Simulation summary

We ran SCAN+rVV10 on ordered Hf₀.₅Ti₀.₅SSe [C2/m] (remark: doubtful: it includes the strain energy of another functional's geometry) and found that its formation energy is -1.5 eV atom⁻¹.

We ran GAM on CuAg₆Pd₅Sn₄ [Fmm2] (remark: doubtful: it includes the strain energy of another functional's geometry) and found that its formation energy is -0.3 eV atom⁻¹.